Q: What does PET-OMat-S (machine-learned potential) give for LaLuS2 [P4/mmm]?
A: The energy of mixing ΔE_mix (reference states: LaS and LuS, both in space group Fm-3m) is 96.62 meV/atom.